## rutile titanium(IV) oxide (P4_2/mnm)
HSE06 on r²SCAN+rVV10 geometries results
computed band gap Eg: 3.4 eV
lab value: band gap 3.0 eV (rutile, bulk)

## Hf0.5Zr0.5O2 doped with 6.25% W (cation-site basis) in the polar orthorhombic Pca2_1 phase, with 3.12% cation vacancies (cation-site basis) as charge compensation, zero stress, single Zr15Hf14W2O64 SQS, lowest-energy unconstrained switching path found, 32 f.u. reversed
HSE06 on r²SCAN+rVV10 geometries results
computed band gap Eg (at the transition state): 4.3 eV

## polar o-HfO2 with 9.38% of the cations replaced by Ni and 4.69% of the O sites left vacant as compensation, zero stress, single Hf29Ni3O61 SQS, homogeneous polarization switching via the tetragonal phase
HSE06 on r²SCAN+rVV10 geometries results
remark: an electronic state is unsure
computed band gap Eg (at the transition state): 4.0 eV

## AlN in the flat-layer P6_3/mmc-type hexagonal structure (planarity imposed), with Zn on 8.33% and Zr on 8.33% of cation sites, fully relaxed Al40Zn4Zr4N48 supercell, one special quasi-random structure
DFT (LDA) results
remark: the same calculation in HSE06 missed its lab check
computed band gap Eg (counting any defect levels): 2.0 eV

## polar Pca2₁ phase of ZrO2 with 6.25 cat.% Si, (001) film, in-plane biaxial strain -3%, a single quasi-random Zr30Si2O64 configuration
r²SCAN+rVV10 results
remark: not checked against measurements
computed band gap Eg (counting any defect levels): 4.2 eV

## rutile-type TiO2 with 1 Ga and 1 Ta substituted on the Ti sublattice per 16-formula-unit cell, lowest arrangement found, stress-free, space group Fmmm
DD-PBE0 on r²SCAN+rVV10 geometries results
remark: not checked against measurements
computed band gap Eg: 3.1 eV

## tetragonal (P42/nmc) ZrO2 with uncompensated vacancies on 4.69% of the O sites, stress-free, Zr32O61 cell
hybrid DFT (HSE06) results
remark: not checked against measurements
computed band gap Eg (counting any defect levels): 1.8 eV

## polar orthorhombic (Pca21) Hf0.5Zr0.5O2 with Zn on 3.12% of the cation sites and compensating vacancies on 1.56% of the O sites, (111) film at 0% biaxial strain, one quasi-random Zr16Hf15ZnO63 cell
HSE06 on r²SCAN+rVV10 geometries results
remark: not checked against measurements
computed band gap Eg (counting any defect levels): 5.1 eV

## non-polar orthorhombic (Pbcn) HfO2 with Ce on 6.25% of the cation sites, clamped to the polar phase's (111) plane at +1% biaxial strain, in its own lowest orientation, one quasi-random Hf30Ce2O64 cell
DFT (r2SCAN) results
remark: not checked against measurements
computed band gap Eg (counting any defect levels): 2.4 eV

## perovskite polymorph of SrTiO3, Cc phase, epitaxially strained in the (111) plane to match SrIrO3
HSE06 on r²SCAN+rVV10 geometries results
remark: not checked against measurements
computed band gap Eg: 3.5 eV

## tetragonal (P42/nmc) Hf0.5Zr0.5O2 with Sb on 12.5% of the cation sites and compensating vacancies on 3.12% of the O sites, stress-free, one quasi-random Hf14Zr14Sb4O62 cell
DFT (PBEsol) results
remark: not checked against measurements; the tetragonal cell is distorted, and is tetragonal only on average
computed band gap Eg (counting any defect levels): 2.8 eV

## ZrO2 in the polar orthorhombic Pca2_1 structure with Al replacing 3.12% and Y replacing 3.12% of the cations, charge-balanced by vacancies on 1.56% of the O sites, fully relaxed Zr30AlYO63 supercell, one special quasi-random structure
DFT (PBEsol) results
remark: not checked against measurements
computed band gap Eg (counting any defect levels): 3.6 eV

## t-phase HfO2 (P42/nmc) doped with 6.25% V (cation-site basis) and 3.12% N (anion-site basis), fully relaxed Hf30V2O62N2 supercell, one special quasi-random structure
DFT (r2SCAN) results
remark: not checked against measurements
computed band gap Eg (counting any defect levels): 2.9 eV

## Y-substituted wurtzite Al0.83Sc0.17N (8.33% cation-site substitution), 0 GPa, one Al36Sc8Y4N48 quasirandom supercell, spatially uniform +P to −P switching through P6_3/mmc
HSE06 on r²SCAN+rVV10 geometries results
computed band gap Eg (at the transition state): 3.0 eV

## P42/nmc tetragonal Hf0.5Zr0.5O2, Lu on 6.25% of cation sites, compensating O vacancies on 1.56% of O sites, coherent with the (001) plane of the polar phase at 0% biaxial strain, in its own most stable orientation, one SQS supercell (Hf15Zr15Lu2O63)
r²SCAN+rVV10 results
remark: not checked against measurements; the tetragonal cell is distorted, and is tetragonal only on average
computed band gap Eg (counting any defect levels): 4.6 eV

## wurtzite AlN with Mg on 4.17% of the cation sites and V on 2.08% of the cation sites, stress-free, one quasi-random Al45Mg2VN48 cell, uniform polarization reversal through the layered hexagonal structure
HSE06 on r²SCAN+rVV10 geometries results
computed band gap Eg (at the transition state): 1.7 eV

## a (001) superlattice of rutile TiO2 and SiO2, 2 and 1 cation planes in turn, stress-free, space group P21/c
HSE06 on r²SCAN+rVV10 geometries results
remark: not checked against measurements
computed band gap Eg: 3.1 eV

## strontium-doped ZnO, hexagonal BN-like polymorph with planarity enforced, 33.3% cation-site doping, fully relaxed Zn32Sr16O48 supercell, one special quasi-random structure
r²SCAN+rVV10 results
remark: the same calculation in HSE06 missed its lab check
computed band gap Eg (counting any defect levels): 1.8 eV

## antipolar orthorhombic Hf0.5Zr0.5O2 (space group Pbca) with substitutional tin at 6.25% of cation sites and charge-uncompensated vacancies at 1.56% of O sites, fully relaxed Hf15Zr15Sn2O63 supercell, one special quasi-random structure
HSE06 on r²SCAN+rVV10 geometries results
remark: not checked against measurements
computed band gap Eg (counting any defect levels): 3.5 eV

## the 180° domain wall on (110) in polar orthorhombic (Pca21) Hf0.5Zr0.5O2, with the tetragonal pattern kept and the polar layers shifted by half a cell, cations ordered in planes that alternate along c
HSE06 on r²SCAN+rVV10 geometries results
remark: not checked against measurements
computed band gap Eg (of a single domain, on the supercell's k-mesh): 5.6 eV
computed band gap Eg (with the walls, on the supercell's k-mesh): 5.6 eV
ΔE_VBM relative to a single domain: 0.03 eV
conduction band edge energy referenced to the single-domain conduction band edge: 0.03 eV

## Nb,N-codoped monoclinic Hf0.5Zr0.5O2 (P21/c) with Nb on 6.25% of cation sites and N on 3.12% of anion sites, fully relaxed Hf15Zr15Nb2O62N2 supercell, one special quasi-random structure
hybrid DFT (HSE06) results
remark: not checked against measurements
computed band gap Eg (counting any defect levels): 4.6 eV

## parallel bilayer of WSi2N4 on MoSi2N4 in AbBcBbA CaAbAaC stacking, stacking notation starts at the bottom, capitals mark anions, common in-plane lattice imposed on the layers
HSE06 on r²SCAN+rVV10 geometries results
remark: not checked against measurements
computed band gap Eg: 1.9 eV

## Ta,N-codoped monoclinic HfO2 (P21/c) with Ta on 3.12% of cation sites and N on 1.56% of anion sites, fully relaxed Hf31TaO63N supercell, one special quasi-random structure
DFT (PBEsol) results
remark: not checked against measurements
computed band gap Eg (counting any defect levels): 3.6 eV

## antipolar orthorhombic (Pbca) Hf0.5Zr0.5O2 with Ce on 6.25% of the cation sites, clamped to the polar phase's (111) plane at +3% biaxial strain, in its own lowest orientation, one quasi-random Hf15Zr15Ce2O64 cell
HSE06 on r²SCAN+rVV10 geometries results
remark: not checked against measurements
computed band gap Eg (counting any defect levels): 3.8 eV